| formula | space group | system | functional | remark | result |
|---|---|---|---|---|---|
| YMnInS3 | Cmcm | - | r2SCAN with spin–orbit coupling | - | orbital moments (spins along [0.13 1 0], Mn) 0.008 μB; orbital moments (spins along c, Mn) 0.005 μB |
| Zr60Ta40 metallic glass | - | - | r2SCAN | a learned potential made the glass | Young's modulus 65.577 GPa |
| BaSb | P-62m, no. 189 | positive charge carriers (holes) | HSE06 with spin–orbit coupling | - | Seebeck coefficient at 600 K (doping 1e+21 per cm³) 45 μV/K |
| MgHf2CoIr2Al2 | P-4m2, no. 115 | - | r2SCAN | - | field gradient Vzz (Hf) -8.32 ×10²¹ V/m² |
| interface of gallium arsenide with GaP0.6875Sb0.3125, strained to GaAs (001) | - | - | HSE06 with spin–orbit coupling | the electron barrier from the first layer into the second and hole barrier from the first layer into the second missed their lab checks | electron barrier from the first layer into the second 0.371 eV |
| BaNb2O4 | Pbcm | F on O's site, site 4d at 0.49 0.85 0.25 | r2SCAN with HSE06 band edges | - | transition level above valence band (+1/-1) 0.32 eV; transition level below conduction band (+1/-1) 1.14 eV |
| tetragonal zircon BiVO4 | I41/amd | Si on V's site, in the growth that favours it most | r2SCAN with HSE06 band edges | further charges may be stable | formation energy with Fermi level in mid gap 0.40 eV |
| Ag2CdSnSe2S2 | Fmm2 | - | GW (G₀W₀@r2SCAN) | - | calculated band gap 1.0 eV |
| AuTaTe5 | Cmcm | - | r2SCAN+rVV10 | - | field gradient Vzz (Au) 8.76 ×10²¹ V/m²; field gradient's asymmetry (Au) 0.50; quadrupole coupling size (Au) 116 MHz; highest NQR line (Au) 60.3 MHz |
| AuZrTe2 | Amm2 | - | r2SCAN+rVV10 | - | field gradient Vzz (Au) -7.14 ×10²¹ V/m²; field gradient's asymmetry (Au) 0.03; quadrupole coupling size (Au) 94.5 MHz; highest NQR line (Au) 47.3 MHz |
| potassium beryllium phosphate | Pna21, no. 33 | at a temperature of 300 K | r2SCAN | - | lattice thermal conductivity within one 100 nm grain (b) 1.7 W/(m K); lattice thermal conductivity within one 100 nm grain (c) 2.2 W/(m K) |
| Ca8NiAu2 | C2/m, no. 12 | - | r2SCAN | - | field gradient Vzz (Au) -14.2 ×10²¹ V/m²; field gradient's asymmetry (Au) 0.48 |
| La2ScAlO6 | P21/c | Al on Sc's site, in the growth that favours it most | r2SCAN with HSE06 band edges | - | formation energy with Fermi level at valence band top (charge +1) -0.19 eV; formation energy with Fermi level at valence band top (charge 0) 0.31 eV |
| ScTa2Pt9 | P4/mmm, no. 123 | - | r2SCAN | - | field gradient Vzz (Ta) 2.63 ×10²¹ V/m² |
| Ni2RhB | Cmcm, no. 63 | - | r2SCAN with spin–orbit coupling | - | orbital moments (spins along c, Rh) 0.014 μB; orbital moments (spins along a, Ni) 0.013 μB; orbital moments (spins along a, Rh) 0.013 μB |
| Bi6Ti3TeO18 | P1, no. 1 | Te(Ti) defect, Wyckoff site 1a, (x, y, z) = (0.36, 0.04, 0.78), atomic chemical potentials minimizing the defect formation energy | r2SCAN with HSE06 band edges | - | formation energy with Fermi level in mid gap -0.11 eV |
| Ca2Sc2Si2O | I4/mmm, no. 139 | - | HSE06 with spin–orbit coupling | - | undoped conductivity over relaxation time (a, 300 K) 15 ×10¹⁸ per Ω m s; undoped conductivity over relaxation time (a, 600 K) 20 ×10¹⁸ per Ω m s; undoped conductivity over relaxation time (a, 900 K) 27 ×10¹⁸ per Ω m s; undoped conductivity over relaxation time (c, 300 K) 14 ×10¹⁸ per Ω m s; undoped conductivity over relaxation time (c, 600 K) 17 ×10¹⁸ per Ω m s; undoped conductivity over relaxation time (c, 900 K) 20 ×10¹⁸ per Ω m s |
| YbAu3Ga7 | R-3c, no. 167 | Mössbauer signal from 197Au nuclei | r2SCAN | - | quadrupole splitting (Au) -0.83 mm/s; field gradient Vzz (Au) -7.82 ×10²¹ V/m²; field gradient's asymmetry (Au) 0.19 |
| a-AlN/Ga2AsP heterojunction | - | - | r2SCAN | a learned potential made the glass; this method failed its lab check | insulator density 2.978 g/cm³; insulator's optical permittivity 4.407 |
| tetragonal zinc tin phosphide (101) grown on tetragonal copper indium diselenide (101), lattice match 2 | - | - | r2SCAN+rVV10 | - | work of separation 1.09 J/m²; interface dipole 0.15 eV |
| Ca2FeReO6 | P21/c, no. 14 | - | r2SCAN+U shifted to the HSE06 gap | - | refractive index at 589 nm 1.07 |
| ZnIrAsO6 | P-31c, no. 163 | - | r2SCAN | - | field gradient Vzz (Ir) 5.69 ×10²¹ V/m²; field gradient's asymmetry (Ir) 0.00 |
| lithium ditungstate | P-1, no. 2 | Nb(W) defect, 2i site, fractional coordinates 0.19, 0.95, 0.84, growth regime where this defect forms most readily | r2SCAN with HSE06 band edges | - | formation energy with Fermi level at valence band top (charge +2) -0.12 eV; formation energy with Fermi level at valence band top (charge 0) 1.84 eV; formation energy with Fermi level at valence band top (charge -1) 3.48 eV |
| Bi2Te3-type indium(III) telluride | R-3m, no. 166 | - | HSE06 with spin–orbit coupling | - | undoped Seebeck coefficient (300 K) 8 μV/K; undoped Seebeck coefficient (900 K) 8 μV/K |
| Sr2GeP2 | P21/c, no. 14 | - | r2SCAN+rVV10 shifted to the HSE06 gap | - | direct absorption at 589 nm 21 per μm |
| Er2FeSi2 | C2/m, no. 12 | - | r2SCAN | - | Curie Weiss temperature without 4f moments -260 K |
| orthorhombic thallium fluoride (100) grown on cubic carbon(110) | - | - | r2SCAN+rVV10 | - | work of separation 0.30 J/m²; interface dipole -0.02 eV |
| SrY2O4 (strontium yttrium oxide) | Cmcm | manganese replacing yttrium | r2SCAN with HSE06 band edges | further charges may be stable | transition level above valence band (+2/+1) 0.52 eV; transition level below conduction band (+2/+1) 4.18 eV; transition level above valence band (+1/0) 2.00 eV; transition level below conduction band (+1/0) 2.70 eV |
| InGa2As3 | Cc, no. 9 | - | r2SCAN+rVV10 and r2SCAN | - | hole polaron mass 0.38 m_e |
| Ca3LaP2N | Immm, no. 71 | positive charge carriers (holes) | HSE06 with spin–orbit coupling | - | Seebeck coefficient at 600 K (doping 1e+18 per cm³) 607 μV/K; Seebeck coefficient at 600 K (doping 1e+19 per cm³) 410 μV/K; Seebeck coefficient at 600 K (doping 1e+20 per cm³) 222 μV/K; Seebeck coefficient at 600 K (doping 1e+21 per cm³) 81 μV/K |
| Fd-3m ZnAl2S4(100) on Cmcm CsCuO(100) | - | - | r2SCAN+rVV10 | - | work of separation 1.02 J/m²; interface dipole 2.80 eV |
| lanthanum monoxide | I-43m, no. 217 | - | r2SCAN+rVV10 | - | volume 26 Å³ per atom |